Task: estimate the LDA result for Ag substituting for Au in PtAuGa2 [P-3m1] (1 in 9).
Answer: density of states within about 0.4 eV of the Fermi level 0.375 states/eV per atom

Task: estimate the r2SCAN+rVV10 result for the (001) face of V11Co [Immm, no. 71] (6.1-Å-thick slab).
Answer: work function 4.94 eV